Relaxed structures from a DFT study of Al on Cd's site at the Cd core of the Frank partial of interstitial type in CdTe (F-43m)

They can include metastable forms and reference structures, such as a clean host or a free molecule. Learned potentials proposed many of the starting structures, and made any amorphous part.

The defect in the dipole's cell (AlCd311Te312, charge +1), relaxed in r2SCAN:
624
Lattice="24.1519 -24.6526 0.0031 23.9229 24.6526 -0.1369 0 0 18.5481" pbc="T T T"
Te 33.389 -8.439 -0.064
Cd 28.027 -7.121 -0.056
Cd 22.617 -3.309 -0.052
Cd 44.372 -1.409 -0.12
Cd 36.693 -1.062 -0.088
Te 33.488 3.259 -0.102
Cd 19.748 4.268 -0.056
Cd 35.861 4.867 -0.115
Te 41.371 5.087 -0.112
Te 19.869 7.154 -0.077
Te 36.009 7.757 -0.115
Cd 30.716 8.103 -0.107
Cd 14.711 8.794 -0.051
Te 30.762 10.976 -0.113
Cd 33.288 12.327 -0.114
Cd 28.085 15.626 -0.118
Te 28.087 18.465 -0.125
Cd 25.506 -22.214 -0.005
Te 25.338 -19.393 -0.006
Cd 20.064 -18.507 0.015
Cd 27.974 -18.412 -0.017
Te 20 -15.703 0
Te 27.956 -15.596 -0.024
Cd 22.637 -14.657 -0.016
Cd 30.646 -14.734 -0.026
Te 14.698 -12.602 0.01
Te 30.656 -11.916 -0.04
Te 22.63 -11.828 -0.023
Cd 17.246 -11.287 -0.006
Cd 33.423 -11.299 -0.047
Cd 25.3 -10.853 -0.035
Te 9.505 -9.491 0.013
Te 17.353 -8.439 -0.008
Cd 12.055 -8.18 0.033
Te 25.325 -8.015 -0.045
Cd 19.921 -7.173 -0.029
Cd 6.778 -5.111 0.025
Te 19.947 -4.312 -0.033
Te 6.735 -2.29 0.01
Cd 4.082 -1.391 0.007
Cd 17.049 0.319 -0.045
Te 17.021 3.337 0.004
Te 11.873 8.577 0.015
Te 12.227 -5.354 0.057
Cd 11.842 5.82 0.296
Te 8.118 1.554 2.013
Cd 13.678 -1.045 2.088
Te 34.954 -0.808 2.142
Te 37.433 -9.021 2.219
Te 40.217 -5.741 2.206
Cd 42.981 -5.138 2.21
Te 16.001 -4.696 2.232
Te 32.13 -4.479 2.233
Cd 34.884 -3.743 2.216
Te 43.082 -2.321 2.208
Cd 8.087 -1.245 2.233
Te 26.667 -0.468 2.237
Cd 29.358 0.462 2.214
Te 40.251 1.469 2.164
Cd 5.422 2.399 2.186
Cd 45.541 2.404 2.166
Te 29.413 3.316 2.224
Te 12.873 4.124 2.232
Cd 23.902 4.234 2.245
Cd 32.116 4.281 2.209
Te 37.384 4.382 2.235
Cd 15.66 4.605 2.248
Cd 39.898 5.721 2.226
Te 23.962 7.086 2.231
Te 32.109 7.178 2.206
Cd 26.668 8.021 2.224
Cd 18.599 8.241 2.241
Cd 34.586 8.647 2.157
Te 26.73 10.871 2.211
Te 18.644 11.104 2.23
Te 34.699 11.496 2.181
Cd 21.377 11.88 2.22
Cd 29.398 11.886 2.207
Cd 13.351 12.76 2.234
Te 21.41 14.72 2.205
Te 29.46 14.741 2.198
Cd 24.107 15.605 2.202
Cd 32.045 15.952 2.202
Cd 16.084 16.082 2.215
Te 24.111 18.441 2.185
Cd 26.768 19.414 2.19
Cd 24.139 23.23 2.174
Te 24.242 -23.252 2.277
Te 21.42 -19.438 2.304
Cd 24.043 -18.409 2.303
Te 16 -16.11 2.334
Te 31.944 -15.738 2.278
Te 23.979 -15.588 2.298
Cd 18.588 -14.918 2.326
Cd 26.638 -14.624 2.287
Te 34.698 -12.328 2.292
Te 18.647 -12.085 2.314
Cd 13.302 -11.792 2.324
Te 26.642 -11.796 2.283
Cd 21.256 -10.933 2.296
Cd 29.343 -10.923 2.276
Te 21.296 -8.087 2.288
Te 29.367 -8.087 2.263
Cd 15.939 -7.555 2.275
Cd 32.117 -7.35 2.256
Cd 23.963 -7.086 2.275
Te 8.232 -5.872 2.318
Te 23.999 -4.237 2.263
Cd 18.548 -3.397 2.287
Cd 26.701 -3.322 2.251
Te 2.85 -2.401 2.328
Te 18.493 -0.509 2.281
Cd 21.19 0.481 2.257
Te 21.164 3.344 2.262
Te 5.083 5.21 2.28
Cd 7.727 6.106 2.282
Te 15.848 7.527 2.256
Te 13.435 -8.95 2.359
Cd 10.81 -4.619 2.375
Cd 40.499 -1.272 2.4
Cd 10.555 9.499 2.363
Te 10.891 -1.781 2.477
Cd 37.713 1.907 3.618
Cd 41.706 2.289 4.422
Cd 11.797 5.487 4.44
Cd 25.563 -22.233 4.541
Cd 36.134 -7.949 4.536
Te 36.085 -5.072 4.483
Cd 44.432 -1.414 4.506
Te 30.767 -0.549 4.49
Te 4.052 1.441 4.484
Te 44.35 1.391 4.487
Cd 8.998 2.361 4.548
Te 33.558 3.349 4.526
Cd 35.889 5.124 4.496
Te 41.433 5.087 4.495
Te 28.052 7.098 4.54
Te 35.952 7.962 4.524
Cd 30.733 8.106 4.528
Cd 38.499 9.276 4.516
Te 22.682 10.876 4.537
Te 30.772 10.978 4.523
Cd 25.378 11.801 4.531
Cd 17.38 12.195 4.542
Cd 33.314 12.304 4.504
Te 25.432 14.645 4.516
Te 17.365 15.035 4.532
Cd 28.097 15.637 4.515
Cd 20.118 15.711 4.526
Te 20.134 18.535 4.514
Te 28.117 18.478 4.496
Cd 22.825 19.41 4.511
Te 22.895 22.24 4.498
Te 25.329 -19.412 4.608
Cd 20.113 -18.502 4.621
Cd 27.966 -18.439 4.599
Te 20.024 -15.697 4.633
Te 27.94 -15.62 4.597
Cd 30.624 -14.761 4.578
Cd 22.654 -14.642 4.618
Te 14.701 -12.54 4.65
Te 30.633 -11.943 4.591
Te 22.637 -11.814 4.615
Cd 33.393 -11.308 4.61
Cd 17.247 -11.232 4.619
Cd 25.307 -10.844 4.602
Te 33.352 -8.467 4.579
Te 17.335 -8.387 4.6
Te 25.331 -8.006 4.593
Cd 19.922 -7.174 4.605
Cd 28.033 -7.107 4.581
Cd 6.808 -5.079 4.613
Cd 38.917 -4.819 4.565
Te 19.96 -4.313 4.588
Te 28.076 -4.258 4.568
Cd 14.692 -3.953 4.627
Cd 30.817 -3.439 4.553
Cd 22.628 -3.301 4.58
Te 6.855 -2.248 4.573
Te 38.993 -2.022 4.633
Cd 4.175 -1.379 4.611
Te 22.604 -0.445 4.569
Cd 17.104 0.419 4.611
Cd 33.428 0.439 4.573
Cd 25.316 0.472 4.573
Te 25.313 3.323 4.565
Te 16.975 3.377 4.568
Cd 28.035 4.243 4.56
Cd 19.73 4.268 4.573
Te 8.993 5.167 4.607
Te 19.867 7.153 4.561
Cd 22.594 8.022 4.551
Te 11.851 8.334 4.614
Cd 14.657 8.76 4.557
Te 14.603 11.629 4.558
Te 9.513 -9.506 4.653
Cd 12.042 -8.149 4.68
Te 14.598 -1.092 4.674
Te 12.147 -5.312 4.758
Te 11.739 1.759 4.945
Cd 11.581 -1.101 5.1
Cd 36.978 -0.072 5.319
Te 34.669 -1.033 6.698
Cd 42.996 -5.148 6.838
Cd 34.84 -3.964 6.795
Te 43.145 -2.341 6.825
Te 7.7 1.392 6.811
Te 40.509 1.482 6.83
Cd 45.658 2.405 6.755
Te 37.447 4.618 6.807
Cd 40.02 5.805 6.813
Te 34.689 11.537 6.844
Cd 29.402 11.889 6.841
Te 21.415 14.71 6.841
Te 29.454 14.742 6.836
Cd 24.112 15.598 6.835
Cd 32.038 15.956 6.829
Te 24.137 18.433 6.819
Cd 26.796 19.414 6.815
Cd 24.2 23.245 6.786
Te 24.363 -23.236 6.895
Te 21.434 -19.444 6.933
Te 29.225 -19.404 6.931
Cd 24.054 -18.42 6.927
Te 31.919 -15.707 6.911
Te 23.988 -15.598 6.929
Cd 18.621 -14.867 6.944
Cd 26.649 -14.646 6.923
Te 34.697 -12.387 6.905
Te 18.652 -12.04 6.942
Te 26.629 -11.818 6.92
Cd 29.328 -10.962 6.914
Cd 21.267 -10.911 6.934
Te 37.421 -9.037 6.862
Te 21.301 -8.066 6.926
Te 29.329 -8.127 6.902
Cd 32.073 -7.411 6.905
Cd 23.97 -7.068 6.91
Te 40.239 -5.784 6.872
Te 16.09 -4.757 6.933
Te 32.064 -4.55 6.877
Te 24.008 -4.219 6.902
Cd 18.598 -3.377 6.909
Cd 26.713 -3.306 6.89
Te 2.909 -2.399 6.921
Cd 40.553 -1.305 6.882
Te 18.542 -0.497 6.908
Te 26.739 -0.452 6.88
Cd 29.468 0.434 6.873
Cd 21.227 0.491 6.893
Cd 5.094 2.438 6.896
Te 29.461 3.302 6.866
Te 21.159 3.353 6.892
Cd 23.898 4.24 6.88
Cd 32.163 4.284 6.87
Cd 7.731 6.154 6.911
Te 23.968 7.091 6.868
Te 32.113 7.183 6.853
Te 15.819 7.514 6.892
Cd 26.674 8.024 6.859
Cd 18.591 8.234 6.877
Cd 34.557 8.699 6.859
Cd 10.55 9.422 6.905
Te 26.732 10.874 6.85
Te 18.636 11.093 6.859
Cd 21.372 11.87 6.853
Cd 13.341 12.75 6.88
Cd 16.077 16.046 6.861
Te 16.033 -16.039 6.974
Cd 13.307 -11.791 6.979
Te 13.446 -8.955 6.985
Cd 15.971 -7.608 6.952
Te 8.171 -5.866 6.961
Cd 8.095 -1.423 6.962
Cd 15.918 4.559 6.957
Cd 10.701 -4.54 7.086
Te 12.992 4.743 7.096
Cd 37.642 1.865 7.315
Te 10.767 -1.772 7.608
Te 12.043 2.158 7.649
Te 14.533 -0.913 8.814
Cd 9.24 2.523 8.814
Te 36.101 -5.049 9.15
Cd 44.489 -1.434 9.107
Cd 33.694 0.386 9.074
Te 44.491 1.377 9.104
Cd 41.903 2.362 9.06
Cd 35.953 5.077 9.139
Te 41.465 5.119 9.136
Te 20.16 18.542 9.147
Cd 22.851 19.412 9.138
Te 22.96 22.241 9.115
Cd 20.147 -18.473 9.246
Cd 30.633 -14.761 9.248
Cd 22.675 -14.636 9.247
Te 30.638 -11.944 9.234
Te 22.645 -11.809 9.248
Cd 33.408 -11.342 9.226
Cd 25.313 -10.836 9.237
Te 33.368 -8.49 9.211
Te 25.333 -7.998 9.229
Cd 36.147 -7.927 9.182
Cd 19.932 -7.157 9.248
Cd 28.034 -7.096 9.217
Cd 38.932 -4.748 9.177
Te 19.961 -4.296 9.244
Te 28.092 -4.246 9.205
Cd 14.66 -3.759 9.157
Cd 30.827 -3.399 9.192
Cd 22.633 -3.295 9.226
Te 39.088 -1.948 9.199
Te 30.916 -0.518 9.161
Te 22.622 -0.437 9.215
Cd 17.045 0.32 9.231
Cd 25.345 0.47 9.207
Te 25.32 3.323 9.194
Te 33.63 3.332 9.168
Cd 28.048 4.233 9.182
Cd 19.744 4.271 9.219
Te 9.067 5.263 9.222
Te 28.05 7.091 9.176
Te 19.866 7.156 9.196
Te 35.972 7.943 9.173
Cd 22.592 8.025 9.183
Cd 30.723 8.11 9.168
Cd 14.702 8.791 9.224
Cd 38.514 9.261 9.174
Te 22.677 10.878 9.175
Te 30.767 10.982 9.163
Te 14.637 11.664 9.198
Cd 25.374 11.801 9.168
Cd 17.417 12.199 9.186
Cd 33.296 12.329 9.165
Te 25.421 14.645 9.163
Te 17.392 15.032 9.17
Cd 28.087 15.627 9.156
Cd 20.141 15.721 9.162
Te 28.086 18.465 9.151
Cd 25.48 -22.229 9.283
Te 25.315 -19.406 9.257
Cd 27.954 -18.433 9.252
Te 20.041 -15.674 9.258
Te 27.942 -15.615 9.25
Te 14.702 -12.548 9.308
Cd 17.256 -11.259 9.275
Te 9.507 -9.487 9.289
Te 17.361 -8.413 9.271
Cd 12.057 -8.176 9.307
Te 12.225 -5.349 9.332
Cd 6.78 -5.115 9.298
Te 6.736 -2.294 9.285
Cd 4.08 -1.396 9.281
Te 3.96 1.424 9.254
Te 17.018 3.339 9.279
Te 11.864 8.57 9.288
Cd 37.281 0.291 9.514
Cd 11.833 5.814 9.569
Te 8.104 1.554 11.294
Cd 13.671 -1.043 11.363
Cd 29.328 -10.95 11.549
Te 37.428 -9.023 11.509
Te 29.329 -8.117 11.538
Cd 32.075 -7.414 11.52
Te 40.263 -5.79 11.459
Cd 43.021 -5.153 11.475
Te 16.004 -4.688 11.508
Te 32.069 -4.549 11.507
Te 24.024 -4.22 11.539
Cd 34.852 -3.986 11.498
Cd 26.727 -3.301 11.526
Te 43.225 -2.342 11.452
Cd 40.624 -1.37 11.467
Cd 8.078 -1.245 11.512
Te 34.588 -1.034 11.503
Te 26.775 -0.448 11.512
Cd 29.516 0.433 11.488
Cd 21.198 0.484 11.521
Cd 38.027 2.082 11.477
Cd 5.405 2.394 11.471
Cd 45.568 2.433 11.46
Te 21.166 3.347 11.533
Te 29.47 3.301 11.494
Te 12.87 4.124 11.507
Cd 23.904 4.238 11.51
Cd 32.169 4.284 11.47
Cd 15.656 4.607 11.522
Te 37.474 4.756 11.521
Cd 40.109 5.803 11.486
Te 23.962 7.091 11.502
Te 32.112 7.183 11.484
Te 15.844 7.528 11.531
Cd 26.669 8.024 11.491
Cd 18.597 8.238 11.517
Cd 34.558 8.689 11.489
Te 26.731 10.874 11.486
Te 18.645 11.099 11.51
Te 34.689 11.533 11.486
Cd 21.377 11.876 11.496
Cd 29.4 11.89 11.482
Cd 13.347 12.759 11.515
Te 21.415 14.716 11.486
Te 29.46 14.744 11.475
Cd 24.109 15.613 11.483
Cd 32.049 15.949 11.482
Cd 16.087 16.038 11.484
Te 24.114 18.449 11.48
Cd 26.773 19.414 11.469
Cd 24.158 23.228 11.464
Te 24.253 -23.251 11.605
Te 21.433 -19.422 11.581
Cd 24.067 -18.409 11.581
Te 16.071 -16.053 11.632
Te 31.938 -15.745 11.556
Te 23.977 -15.59 11.577
Cd 18.657 -14.875 11.588
Cd 26.637 -14.633 11.564
Te 34.695 -12.338 11.571
Te 18.671 -12.053 11.592
Cd 13.295 -11.765 11.622
Te 26.627 -11.807 11.559
Cd 21.282 -10.911 11.571
Te 13.431 -8.928 11.645
Te 21.312 -8.068 11.565
Cd 15.942 -7.545 11.557
Cd 23.98 -7.069 11.553
Te 8.23 -5.872 11.596
Cd 10.807 -4.615 11.649
Cd 18.552 -3.392 11.562
Te 2.867 -2.401 11.618
Te 18.499 -0.504 11.553
Te 40.834 1.482 11.574
Te 5.07 5.206 11.556
Cd 7.716 6.1 11.557
Cd 10.55 9.491 11.64
Te 10.884 -1.776 11.754
Cd 37.039 -0.161 12.635
Cd 38.91 -4.826 13.743
Te 38.98 -2.017 13.653
Cd 11.797 5.492 13.714
Cd 36.136 -7.934 13.832
Te 36.078 -5.05 13.847
Te 28.091 -4.251 13.849
Cd 30.831 -3.424 13.832
Cd 44.403 -1.387 13.804
Te 22.615 -0.444 13.829
Cd 25.331 0.469 13.808
Cd 33.539 0.452 13.761
Te 4.043 1.445 13.782
Te 44.301 1.48 13.836
Al 41.814 2.328 13.824
Cd 9.007 2.364 13.819
Te 25.317 3.322 13.824
Te 16.975 3.378 13.839
Te 33.596 3.361 13.804
Cd 28.04 4.239 13.8
Cd 19.729 4.269 13.843
Te 41.497 4.952 13.833
Te 28.049 7.094 13.806
Te 19.867 7.154 13.836
Te 35.956 7.948 13.827
Cd 22.593 8.024 13.822
Cd 30.727 8.105 13.805
Cd 14.658 8.764 13.834
Cd 38.494 9.271 13.792
Te 22.682 10.878 13.814
Te 30.767 10.976 13.8
Te 14.604 11.634 13.838
Cd 25.377 11.805 13.804
Cd 17.384 12.19 13.824
Cd 33.304 12.307 13.816
Te 25.431 14.651 13.797
Te 17.372 15.03 13.814
Cd 28.097 15.641 13.792
Cd 20.124 15.707 13.805
Te 20.143 18.534 13.799
Te 28.115 18.482 13.78
Cd 22.819 19.446 13.793
Te 22.875 22.285 13.792
Cd 25.559 -22.223 13.87
Te 25.329 -19.404 13.902
Cd 20.185 -18.524 13.932
Cd 27.97 -18.434 13.88
Te 20.018 -15.728 13.917
Te 27.94 -15.615 13.878
Cd 30.626 -14.757 13.856
Cd 22.65 -14.655 13.9
Te 14.702 -12.55 13.932
Te 30.636 -11.938 13.867
Te 22.636 -11.825 13.893
Cd 33.396 -11.303 13.887
Cd 17.25 -11.24 13.899
Cd 25.305 -10.846 13.883
Te 9.509 -9.503 13.942
Te 33.356 -8.461 13.852
Te 17.337 -8.395 13.877
Te 25.335 -8.006 13.873
Cd 19.924 -7.176 13.882
Cd 28.037 -7.102 13.864
Cd 6.806 -5.076 13.89
Te 19.963 -4.315 13.861
Cd 14.692 -3.951 13.902
Cd 22.631 -3.301 13.851
Te 6.849 -2.245 13.857
Cd 4.169 -1.375 13.91
Te 14.598 -1.09 13.947
Te 30.847 -0.533 13.861
Cd 17.103 0.42 13.88
Cd 35.946 5.112 13.907
Te 8.994 5.17 13.879
Te 11.853 8.338 13.893
Cd 12.033 -8.139 13.965
Te 12.143 -5.303 14.034
Te 11.748 1.763 14.219
Cd 11.58 -1.097 14.375
Cd 37.538 1.741 14.622
Cd 40.498 -1.263 15.874
Te 40.405 1.53 15.87
Te 40.219 -5.749 16.095
Cd 42.979 -5.14 16.098
Cd 34.886 -3.725 16.131
Te 43.075 -2.315 16.09
Te 26.686 -0.464 16.147
Cd 21.221 0.488 16.147
Cd 29.39 0.451 16.126
Te 7.716 1.395 16.086
Te 29.426 3.31 16.128
Cd 23.895 4.237 16.139
Te 37.408 4.234 16.136
Cd 32.131 4.272 16.125
Cd 39.873 5.644 16.117
Te 23.965 7.089 16.138
Te 32.103 7.172 16.126
Cd 26.67 8.022 16.124
Te 26.728 10.871 16.121
Te 18.64 11.099 16.142
Te 34.692 11.495 16.135
Cd 21.376 11.876 16.132
Cd 29.396 11.887 16.117
Te 21.415 14.718 16.125
Te 29.452 14.74 16.112
Cd 24.11 15.616 16.111
Cd 32.029 15.965 16.11
Cd 16.082 16.073 16.125
Te 24.124 18.454 16.101
Cd 26.789 19.42 16.096
Cd 24.168 23.248 16.106
Te 24.299 -23.228 16.198
Te 29.238 -19.391 16.209
Cd 24.074 -18.401 16.227
Te 16.013 -16.181 16.212
Te 31.928 -15.694 16.188
Te 23.989 -15.584 16.217
Cd 18.583 -14.93 16.227
Cd 26.653 -14.628 16.202
Te 34.704 -12.369 16.184
Te 18.637 -12.094 16.213
Te 26.646 -11.8 16.198
Cd 21.249 -10.939 16.209
Cd 29.346 -10.928 16.187
Te 37.428 -9.017 16.151
Te 21.292 -8.091 16.201
Te 29.372 -8.09 16.178
Cd 15.967 -7.616 16.225
Cd 32.118 -7.338 16.169
Cd 23.959 -7.084 16.187
Te 8.171 -5.859 16.238
Te 16.088 -4.765 16.205
Te 32.135 -4.469 16.156
Te 23.996 -4.234 16.175
Cd 18.595 -3.382 16.18
Cd 26.7 -3.318 16.161
Te 2.878 -2.39 16.209
Cd 8.101 -1.421 16.239
Te 34.952 -0.784 16.208
Te 18.538 -0.502 16.174
Cd 45.606 2.426 16.187
Cd 5.121 2.453 16.173
Te 21.156 3.35 16.16
Cd 15.922 4.561 16.23
Cd 7.745 6.167 16.186
Te 15.825 7.517 16.165
Cd 18.596 8.239 16.154
Cd 34.568 8.651 16.18
Cd 10.559 9.437 16.184
Cd 13.347 12.765 16.16
Te 21.445 -19.426 16.273
Cd 13.295 -11.799 16.254
Te 13.441 -8.964 16.26
Cd 10.702 -4.535 16.365
Te 12.997 4.749 16.369
Te 10.772 -1.767 16.886
Te 12.055 2.161 16.922
Te 14.537 -0.916 18.086
Cd 9.257 2.528 18.087
Te 36.117 -4.962 18.443
Cd 38.948 -4.726 18.419
Cd 14.662 -3.762 18.429
Te 39.283 -1.91 18.39
Cd 33.408 0.277 18.445
Te 44.254 1.398 18.417
Cd 41.598 2.304 18.369
Cd 28.018 4.244 18.447
Te 28.038 7.098 18.447
Cd 38.504 9.201 18.402
Cd 25.374 11.798 18.441
Te 25.42 14.643 18.43
Te 17.383 15.063 18.445
Cd 20.134 15.743 18.437
Te 20.127 18.569 18.423
Cd 22.824 19.431 18.416
Te 22.854 22.266 18.401
Cd 36.162 -7.877 18.462
Te 28.064 -4.273 18.479
Cd 30.794 -3.441 18.47
Te 30.715 -0.564 18.456
Te 22.58 -0.451 18.482
Cd 25.287 0.47 18.464
Te 3.974 1.429 18.516
Te 25.298 3.321 18.463
Te 9.077 5.268 18.495
Cd 22.595 8.021 18.458
Te 22.679 10.875 18.45
Te 14.645 11.668 18.469
Cd 17.42 12.226 18.461
